First-principles data

Cu8 Ga1 Zn2 (Immm) by DFT-r2SCAN -> interband part of Im ε(ω) at a photon energy of 3 eV 7.3, interband part of Im ε(ω) at a photon energy of 5 eV 6.0